First-principles data

[LDA on r2SCAN+rVV10 geometries] a shorted capacitor of polar (Pca21) Hf0.5Zr0.5O2 (001) on Ti-ended TiN(111) and under Ir(111), 8 cation planes thick, ordered alloy, rock-salt TiN and fcc Ir strained to fit the film, abrupt single-domain model, polarization counted from cubic fluorite, polarized toward the top interface (remark: the same calculation in HSE06 missed its lab check; the top electrode is strained by up to 6.9%): conduction-band offset from the electrode Fermi level (P away from the interface) = 0.93 eV, conduction-band offset from the electrode Fermi level (P toward the interface) = 2.54 eV, EF − EV at the interface that the polarisation points away from = 3.11 eV, p-type Schottky barrier with polarisation pointing towards the interface = 1.50 eV
[r2SCAN on HSE06 geometries] α-quartz SiO2 (P3221), S_O-V_Si associate, charge -1, spin 1/2, about C1 symmetry, nucleus: O with 2 Si at 1.60 to 1.83 Å, 2.77 Å from the atom with the most spin (remark: this charge is never the stable one): ¹⁷O nuclear quadrupole coupling e²Qq/h = -6.25 MHz, net spin within the atom's Voronoi cell = 0.015 electrons
[r2SCAN+rVV10] gadolinium-doped HfO2 in the polar Pca2_1 phase, Gd on 12.5% of cation sites with compensating V_O on 3.12% of O sites, -2% biaxially strained (001) film, disorder represented by a single Hf28Gd4O62 SQS, concerted polarization flip, polar and spacer layers exchanging roles (remark: includes an atom's hop to another site; 4f levels left out): V/N_cation at the transition state = 32.99 Å^3, calculated VBM–CBM gap (at the transition state) = 4.2 eV
[r2SCAN on HSE06 geometries] Ge, point defect Mn_Ge, at the measured lattice, charge -2, spin 5/2, about Td symmetry, nucleus: Mn with 4 Ge at 2.45 to 2.46 Å, part of the defect and with the most spin (remark: transition-metal guests' couplings missed their lab check; the orbital term is left out, and may be large): ⁵⁵Mn isotropic hyperfine coupling constant = 2.69 MHz, A_aniso(⁵⁵Mn) (A∥ = A_iso + 2A_aniso) = 0.00 MHz